DFT results

MgHgZn2S4 (I-42m) by AMSET (on r2SCAN's bands) → mobility of electrons in the photodiode 133.9 cm²/(V s), mobility of holes in the photodiode 13.1 cm²/(V s)
TeSO5 (P-1) by AMSET (on r2SCAN's bands) → mobility of electrons in the photodiode 0.8 cm²/(V s), mobility of holes in the photodiode 0.9 cm²/(V s)
β-Hf2O9P2, wavelength: 248, thickness: 2000, diameter: 80, bias: 5, gap: HSE06, bands: semilocal by AMSET (on r2SCAN's bands) → mobility of electrons in the photodiode 6.7 cm²/(V s), mobility of holes in the photodiode 3.5 cm²/(V s)
InAsSe (Pnma) by AMSET (on HSE06's bands) → mobility of electrons in the photodiode 299.1 cm²/(V s), mobility of holes in the photodiode 72.7 cm²/(V s)
LiGe2N3 (Cmc2_1) by AMSET (on r2SCAN's bands) → mobility of electrons in the photodiode 516.6 cm²/(V s), mobility of holes in the photodiode 16.8 cm²/(V s)
sulvanite-type VCu3Te4 by AMSET (on r2SCAN's bands) → mobility of electrons in the photodiode 26.9 cm²/(V s), mobility of holes in the photodiode 325.5 cm²/(V s)
Bi2Ba5O2 (Cc), wavelength: 850, thickness: 1500, diameter: 30, bias: 3, gap: HSE06, bands: hse06 by AMSET (on HSE06's bands) → mobility of electrons in the photodiode 62.2 cm²/(V s), mobility of holes in the photodiode 64.7 cm²/(V s)
Al2Ca3O6 (I4/mmm) by AMSET (on r2SCAN's bands) → mobility of electrons in the photodiode 29.5 cm²/(V s), mobility of holes in the photodiode 15.9 cm²/(V s)
RbPbI3 (Pnma) by AMSET (on r2SCAN's bands) → mobility of electrons in the photodiode 6.6 cm²/(V s), mobility of holes in the photodiode 2.4 cm²/(V s)
cubic perovskite AlLaO3 by AMSET (on r2SCAN's bands) → mobility of electrons in the photodiode 39.8 cm²/(V s), mobility of holes in the photodiode 9.3 cm²/(V s)
ordered Ba0.5Sr0.5O2 (C2/m) by AMSET (on r2SCAN's bands) → mobility of electrons in the photodiode 6.6 cm²/(V s), mobility of holes in the photodiode 1.2 cm²/(V s)
SnMgTl2Te4 (I-42m), wavelength: 530, thickness: 500, diameter: 5, bias: 0, gap: HSE06, bands: semilocal by AMSET (on r2SCAN's bands) → mobility of electrons in the photodiode 29.5 cm²/(V s), mobility of holes in the photodiode 26.2 cm²/(V s)